We ran r2SCAN+rVV10 with HSE06 band edges on monoclinic Pd$_5$B$_2$(201)/tetragonal TeO$_2$(101) (remark: this method failed a lab check: a barrier's change between two metals on one substrate) and found that its electron Schottky barrier is 1.87 eV and its hole Schottky barrier is 2.25 eV. When the interface of Mo(110) on 4H-SiC(0001) is calculated with r2SCAN (remark: the cell has a built-in field; an idealized interface; this method failed its lab check on Si and Ge), the electron Schottky barrier height is 1.65 eV and the p-type SBH is 0.95 eV. We ran r2SCAN+rVV10 with HSE06 band edges on monoclinic Li$_3$TaO$_4$(001)/tetragonal TmOI(001) (remark: 4f levels left out) and found that its E$_v$(film) - E$_v$(substrate) is -0.85 eV and its E$_c$(film) - E$_c$(substrate) is 1.29 eV. When 4H-SiC with an a-Ga$_2$O$_3$ overlayer is calculated with r2SCAN with hybrid band edges (remark: a learned potential made the glass; this method failed a lab check: barrier for electrons), the E$_c$(insulator) - E$_c$(semiconductor) is -1.006 eV. Experiment gives the interface of SiC with Ga2O3 (amorphous) a conduction band offset of 0.89 eV (SiC's edge is the higher, amorphous Ga2O3 with 6H-SiC, by PVD, XPS Kraut method). We ran r2SCAN+rVV10 on a film of hexagonal V$_2$AlC(0001) on cubic SrTiO$_3$(110) (remark: this method failed a lab check: work of separation) and found that its work of separation is 2.46 J m⁻². When P6/mmm BaAg5(11-21) on F-43m BeS(110) is calculated with r2SCAN+rVV10, the smallest cross-interface atomic separation is 2.59 Å and the potential step due to the interface dipole is -1.30 eV. When GaN with an a-Ge$_{0.9}$Tb$_{0.1}$O$_{1.95}$ overlayer is calculated with r2SCAN (remark: a learned potential made the glass), the density ρ of the insulating film is 3.913 g/cm^3 and the high-frequency dielectric constant of the insulator is 2.639. When 4H-SiC with an a-Ga$_{0.9}$Hf$_{0.1}$O$_{1.55}$ overlayer is calculated with r2SCAN (remark: a learned potential made the glass), the density ρ of the insulating film is 5.548 g/cm^3 and the high-frequency dielectric constant of the insulator is 3.504. When GaN with an a-Hf$_{0.8}$Al$_{0.2}$O$_{1.9}$ overlayer is calculated with r2SCAN (remark: a learned potential made the glass), the density ρ of the insulating film is 7.823 g/cm^3 and the high-frequency dielectric constant of the insulator is 3.777. When a film of orthorhombic Ca$_3$VN$_3$(100) on cubic Ho$_2$O$_3$(100) is calculated with r2SCAN+rVV10, the work of separation is 2.11 J m⁻², the smallest cross-interface atomic separation is 2.13 Å and the potential step due to the interface dipole is -1.74 eV. When TiB2 on diamond(111) is calculated with r2SCAN, the interface energy E$_{int}$ is 3.95 J m⁻². When Pt(111) on BaO-ended BaTiO3(001) (cubic perovskite structure) is calculated with r2SCAN+rVV10 with HSE06 band edges, the electron Schottky barrier is 2.56 eV.